Lu (P63/mmc), (0001) surface, 8.0 Å film by PBEsol => surface energy γ 1.27 J/m2
AlGaAs₂ (Cm), (010) face, thickness t = 6.0 Å by PET-OMAD-S (machine-learned potential) => surface energy γ 0.67 J/m2
SrBiO₂Cl (Cmcm), (100) face, thickness t = 11.4 Å by PBEsol => surface energy γ 0.93 J/m2
zinc-blende AlN, (110) face, thickness t = 10.8 Å by PBEsol => surface energy γ 2.43 J/m2
zinc-blende GaSb (F-43m), (110) surface, 8.6 Å film by PET-OMAD-S (machine-learned potential) => surface energy γ 0.52 J/m2
NiCuAl₂ (P4/mmm), (110) face, thickness t = 8.2 Å by PBEsol => surface energy γ 1.52 J/m2
hexagonal GeO₂, (0001) face, thickness t = 9.6 Å by rigid-ion Morse (force field) => surface energy γ 1.22 J/m2
Al₅GaAs₆ (P31m), (101̄0) face, thickness t = 18.2 Å by MACE-MPA-0 (machine-learned potential) => surface energy γ 0.60 J/m2
ZrTiN₂ (P6̄m2), (112̄0) face, thickness t = 4.6 Å by PBEsol => surface energy γ 2.89 J/m2
wurtzite AlSb, (112̄0) face, thickness t = 6.5 Å by WC (remark: doubtful: it includes the strain energy of another functional's geometry) => surface energy γ 0.62 J/m2
W₂Mo (I4/mmm), (001) face, thickness t = 18.9 Å by PET-OMat-S (machine-learned potential) => surface energy γ 3.90 J/m2
Ta₂W₃Mo (Cmm2), (010) face, thickness t = 9.1 Å by PET-OMat-S (machine-learned potential) => surface energy γ 2.83 J/m2